Calculated properties

Task: estimate the GFN1-xTB (tight binding) result for body-centered cubic tungsten.
Answer: B_0 286 GPa
Experimentally, W (Im-3m) has a bulk modulus of 310 GPa (soft).

Task: estimate the GGA-PBEsol result for MgCd2PAs (P3m1).
Answer: elastic tensor component C44 22.64 GPa

Q: What does GGA-PBE give for Sr2GaMnO5F (Pmmm) (+4.5% shear deformation between [100] and [001]) (remark: not the ground state)?
A: The maximum atom-resolved spin moment is 2.579 μB.

Task: estimate the GGA-PBEsol result for hafnia (Pca2_1) (biaxial ε_∥ = +2.4%, (001) plane) (remark: doubtful).
Answer: ΔE vs. the undeformed cell 17.24 meV per atom